Calculated properties

β-Si₃N₄(0001) (6.0 NH₂/nm², 6.0 NH/nm²), Hf atom (in a molecule with no bond to the surface; bonded to 2 Cl and 10 C) of intact adsorbed HfCp2Cl2, surface coverage 0.67 nm⁻² / r²SCAN on r²SCAN+rVV10 geometries / Bader charge of Hf (ground state): 2.19 e / Bader charge of Hf (with the core hole, counting its charge): 2.08 e / adsorbate's gain of Bader electrons with the core hole (which overstates the charge transfer): 0.06
amorphous InGaO_x (In/Ga = 1/1), H atom (neighbours Ga at 1.64 Å (which has 4 O), In at 2.14 Å (5 O); nearest O at 2.49 and 2.56 Å) at an O vacancy with one H 3.2 Å away (charge 0; as H on metal; the missing O was bonded to 1 In and 2 Ga; the metals nearest to the vacant site are In at 1.6 Å, Ga at 2.0 Å, Ga at 2.7 Å, Ga at 3.5 Å and In at 3.7 Å) / DFT (r2SCAN) (remark: not checked against measurements; a learned potential made the glass; this form is never the stable one in HSE06) / isotropic ¹H hyperfine coupling: 15.2 MHz / principal ¹H hyperfine value (smallest in size): 13.2 MHz / principal ¹H hyperfine value (middle in size): 14.0 MHz / principal ¹H hyperfine value (largest in size): 18.4 MHz
amorphous In-Ga-Zn-O (In:Ga:Zn = 1:1:4), O atom (bonded to 4 Zn; 3.89 Å from the defect) at an O vacancy (charge +2; the missing O was bonded to 1 Ga and 2 Zn; nearest metals Zn at 2.1 Å, Zn at 2.3 Å, Ga at 2.9 Å, Zn at 3.1 Å and Zn at 3.2 Å) / DFT (r2SCAN) (remark: not checked against measurements; a learned potential made the glass; without the cell's charged background, about 0.2 eV higher per unit of positive charge; with the core hole its sign may differ) / initial-state O 1s binding-energy shift (relative to its element's mean in the defect-free film): -0.25 eV / initial-state O 1s binding-energy shift (relative to the same atom without the defect): 0.14 eV
protolytic elimination of HF from WH₃(O)F + H₂ to form WH₄(O) in the gas phase / collision-limit rate theory on CCSD(T)//ωB97X-D3(BJ) (remark: the same calculation in ωB97M-V missed its lab check on rates; no saddle was found, and the real rate may be far lower) / log10 of an upper bound on the rate constant in cm³ molecule⁻¹ s⁻¹ (100 °C, high-pressure limit): -33.7 / log10 of an upper bound on the rate constant in cm³ molecule⁻¹ s⁻¹ (200 °C, high-pressure limit): -28.2 / log10 of an upper bound on the rate constant in cm³ molecule⁻¹ s⁻¹ (300 °C, high-pressure limit): -24.6 / log10 of an upper bound on the rate constant in cm³ molecule⁻¹ s⁻¹ (400 °C, high-pressure limit): -22.1
(011̄2) face of α-AlF₃ after addition of one AlF₃ formula unit, reaction Al* + 3 F* + 2 Hdmae(g) → AlF(dmae)2(g) + 2 HF(g) (dmae = 2-dimethylaminoethoxide) at the added Al atom (originally bonded to 5 F), surface area of 1.92 nm² per cell / ωB97M-V//r²SCAN+rVV10 (remark: r2SCAN+rVV10 missed its lab check on which materials etch) / overall reaction energy per atom removed: 2.23 eV
the gas-phase ligand exchange SnCl2 + GeH4 → SnHCl + GeH3Cl / r²SCAN-D4//ωB97X-D3(BJ) (remark: not checked against measurements) / reaction enthalpy at 298 K: 89.2 kJ/mol
reaction Ru(Me-amd)2(CO)2* → Ru(Me-amd)2(CO)* + CO* on Al-terminated RuAl(100) precovered with 22.3 Ru per nm², 1.61 nm² cell, Me-amd: N,N'-dimethylacetamidinate / rev-vdW-DF2 (remark: this method missed its lab check on clean surfaces' barriers; an adsorbed state may be short-lived; the program warned about an electronic state; the search may have missed a lower arrangement of the layer) / activation barrier from the adsorbed reactant: 0.33 eV
amorphous GaZnO_x (Ga/Zn = 1/5), O atom (bonded to 1 Ga and 3 Zn; 2.87 Å from the defect) at interstitial H (charge -1; as H on metal; nearest metals Zn at 1.7 Å, Zn at 1.8 Å, Zn at 2.8 Å, Zn at 3.3 Å and Zn at 3.4 Å) / LAK on r²SCAN geometries (remark: such values missed their lab check; a learned potential made the glass; usually not the lowest form at this charge) / quadrupole coupling C_Q of ¹⁷O: 3.74 MHz
a-Al₂SiO₅, reaction Si-O + H2 → Si-H + H-O of one molecule with one Si-O bond, averaged over 3 representative bonds / r²SCAN on r²SCAN+rVV10 geometries (remark: barely checked against measurements; a learned potential made the glass; probably about 0.2 eV too low, to judge by coupled cluster on molecules; the search is unsure in glasses with a metal; at some sites the attacked bond doesn't fully break) / transition-state energy (relative to the free gas and the empty glass): 2.81 eV / activation barrier (from the molecule's lowest state beside the bond): 2.65 eV
amorphous In-Ga-Zn-O (In:Ga:Zn = 1:4:1), Ga atom (neighbours O at 1.80, 1.83 and 1.93 Å; H at 1.62 Å; nearest metal Ga at 3.08 Å; 1.62 Å from the defect) at an O vacancy holding one H (charge +1; as H on metal; the missing O was bonded to 1 In, 2 Ga and 1 Zn; nearest metals Ga at 1.8 Å, Zn at 2.1 Å, Ga at 2.3 Å, In at 2.4 Å and Ga at 3.5 Å) / DFT (r2SCAN) (remark: such values missed their lab check; a learned potential made the glass) / quadrupole coupling C_Q of ⁷¹Ga: 18.4 MHz / field-gradient asymmetry η: 0.71
bare Al(111), ordered monolayer of the thiol C6HF5S (R-SH → RS* + ½ H2, R = pentafluorophenyl) / optB88-vdW on rev-vdW-DF2 geometries (remark: not checked against measurements; a thicker slab binds a little more weakly; a small difference, which magnifies errors) / reaction energy per added molecule (on going from 2.90 to 3.63 per nm², negative if favourable): -1.4 eV / reaction energy per added molecule (on going from 3.63 to 4.15 per nm², negative if favourable): -0.7 eV
Si3H8 adsorbed on Si-terminated tetragonal MoSi2(112) precovered with 2.4 (CH3)3CN per nm², 1.65 nm² cell / RPBE//rev-vdW-DF2 (remark: the same calculation in rev-vdW-DF2 missed its lab check on clean surfaces; the clean surface's cell may differ in width) / change in adsorption energy from the clean surface (positive if weaker): -0.01 eV
amorphous In-Ga-Zn-O (In:Ga:Zn = 2:3:1), hydroxyl's O at interstitial H (charge +1) / r²SCAN with a full core hole (remark: such values missed their lab check; a learned potential made the glass; some sites aren't minima in HSE06; some sites include a lasting rearrangement of the glass) / onset of the O K-edge absorption (where the cross-section reaches 0.25 Mb, with 1 eV broadening, calibrated to ZnO's measured peak, mean over 34 sites): 533.67 eV / onset of the O K-edge absorption (where the cross-section reaches 0.25 Mb, with 1 eV broadening, calibrated to ZnO's measured peak, lowest of 34 sites): 533.01 eV / onset of the O K-edge absorption (where the cross-section reaches 0.25 Mb, with 1 eV broadening, calibrated to ZnO's measured peak, highest of 34 sites): 534.59 eV / scatter (1σ) of the onset of the O K-edge absorption (over 34 sites): 0.39 eV / onset of the O K-edge absorption (where the cross-section reaches 0.25 Mb, with 1 eV broadening, calibrated to ZnO's measured peak, mean over the 4 sites where it's bonded to 2 Ga): 534.00 eV / onset of the O K-edge absorption (where the cross-section reaches 0.25 Mb, with 1 eV broadening, calibrated to ZnO's measured peak, mean over the 3 sites where it's bonded to 2 In and 1 Zn): 533.17 eV
amorphous In-Ga-Zn-O (In:Ga:Zn = 3:2:1), O atom (bonded to 3 In; 3.23 Å from the defect) at interstitial H (charge -1; as H on metal; nearest metals Ga at 1.7 Å, Ga at 1.9 Å, Ga at 2.8 Å, Ga at 2.9 Å and In at 3.3 Å) / DFT (r2SCAN) (remark: not checked against measurements; a learned potential made the glass; usually not the lowest form at this charge; without the cell's charged background, about 0.2 eV higher per unit of positive charge; with the core hole its sign may differ) / initial-state O 1s binding-energy shift (relative to its element's mean in the defect-free film): -0.16 eV / initial-state O 1s binding-energy shift (relative to the same atom without the defect): -0.04 eV
o-hafnium(IV) oxide (Pca2₁), Hf-site Ti complexed with Hf-site Si, charge -3, spin 3/2, about C1 symmetry, nucleus: Si with 3 O at 1.67 to 1.70 Å, part of the defect, 3.24 Å from the atom with the most spin / DD-PBE0 on HSE06 geometries (remark: a state with opposed spins is lower; the ground state is unsure; the electron may be partly the host's own; the isotropic part lacks core polarization) / isotropic ²⁹Si hyperfine coupling a: -537 MHz / axial ²⁹Si hyperfine coupling b (A∥ = a + 2b): -19.9 MHz
gaseous VO(OEt)3, name: triethoxooxovanadium / r²SCAN-D4//ωB97X-D3(BJ) (remark: not checked against measurements) / vertical ionization energy: 9.02 eV / adiabatic ionization energy: 8.93 eV / vertical electron affinity: 0.09 eV / adiabatic electron affinity: 1.01 eV / anion vertical detachment energy: 1.86 eV
iridium (100) surface with adsorbed CH₃O, in-plane cell area 1.19 nm² / optB88-vdW//rev-vdW-DF2 / mean formation energy per adsorbate (0.8 per nm², against CH4(g), H2O(g) and H2(g)): 0.51 eV / mean formation energy per adsorbate (2.5 per nm², against CH4(g), H2O(g) and H2(g)): 0.51 eV / mean formation energy per adsorbate (4.2 per nm², against CH4(g), H2O(g) and H2(g)): 0.55 eV / mean formation energy per adsorbate (5.0 per nm², against CH4(g), H2O(g) and H2(g)): 0.57 eV / mean formation energy per adsorbate (6.7 per nm², against CH4(g), H2O(g) and H2(g)): 0.60 eV / mean formation energy per adsorbate (7.6 per nm², against CH4(g), H2O(g) and H2(g)): 0.73 eV
wurtzite zinc monoxide, Zn monovacancy complexed with O-site S, minimum-energy configuration at every charge state / DFT (r2SCAN) (remark: not checked against measurements) / lowest principal value of the elastic dipole (positive if it expands the crystal) (charge -2, Fermi level at the valence band top): 4.5 eV / middle principal value of the elastic dipole (positive if it expands the crystal) (charge -2, Fermi level at the valence band top): 5.5 eV / highest principal value of the elastic dipole (positive if it expands the crystal) (charge -2, Fermi level at the valence band top): 6.1 eV
the aqueous cleavage of the Si-O bond of Si(OH)3-OSiH3 (a cluster model of SiO2) by H3PO4, 1 further explicit water, etchant at 1 mol/L, associative path / r²SCAN-D4/SMD//B3LYP-D4 (remark: this method missed its lab check; the change with temperature is unreliable) / log10 of the Eyring rate per bond in s⁻¹ (80 °C, 1 mol/L of etchant): 1.4 / log10 of the Eyring rate per bond in s⁻¹ (160 °C, 1 mol/L of etchant): 1.5
w-aluminium nitride, Al-site P, neutral charge state / HSE06 (partly with r²SCAN force constants) + T-matrix (remark: not checked against measurements) / lowest resonant phonon-scattering frequency (sharp or broad, from the scattering phase shifts): 4.4 THz
hydroxylated α-cristobalite SiO₂(101) (single silanols, 4.9 OH/nm²), O atom (in C4H12NO3Si; bonded to O and Si) of the adsorbed product of the step O-SiMe2(NMe2)* + O3 → O-SiMe(NMe2)(OOOMe)* (earlier: SiMe2(NMe2)2 binds at O-H and loses NMe2 as HNMe2), surface coverage 0.61 nm⁻² / r²SCAN ΔSCF on r²SCAN+rVV10 geometries (remark: its lab check passed, but had no case like this; the product may have lower forms; less sure, as electrons probably drifted into a level that the hole pulls down) / core-level O 1s binding energy (from the vacuum level of the adsorbate-free surface, calibrated to one measured line): 537.79 eV / core-level O 1s binding-energy shift (relative to the substrate's own line): -0.18 eV / final-state (screening) part of the O 1s shift (relative to the substrate's own line): -0.80 eV
(2×1)-reconstructed Si(100) surface with each dimer atom capped by one Cl, B atom (in BH3; bonded to 3 H, and to 2 Si of the surface) of reacted BH3 (inserted into a surface Si-Si bond), surface coverage 0.85 nm⁻² / PBEsol ΔSCF on r²SCAN+rVV10 geometries (remark: not checked against measurements; other products may be lower) / core-level B 1s binding-energy shift (relative to B bonded to 3 H in gaseous BH3): -4.22 eV
bare (010) surface of NiSi (space group Pnma, b < a and b < c), C atom (bonded to H, 2 C and Ru, and to Ni of the surface) of intact adsorbed Ru(EtCp)2, surface coverage 0.44 nm⁻² / r²SCAN ΔSCF on r²SCAN+rVV10 geometries (remark: its lab check passed, but had no case like this; the thin slab distorts; the surface is metastable, as it has a lower form; partly dissociated, with a bond stretched by over 18%) / core-level C 1s binding energy (from the Fermi level, calibrated to one measured line): 284.60 eV
isolated slab with 6 metal-atom layers built from bulk ferroelectric Pca21 ZrO₂ in the (001) orientation, polar axis c, 1×2 cell, with 2 × (OH⁻ added on the positive face and H⁺ added on the negative face), doped with 1 N for O and 1 F for O per 53 Å² cell, dopants in the outermost cation layer at the polarization's positive face / r²SCAN+rVV10 (remark: not checked against measurements; includes a lasting rearrangement of the host) / solution energy (taking up HF and NH3 and giving off H2O): 0.168 eV per N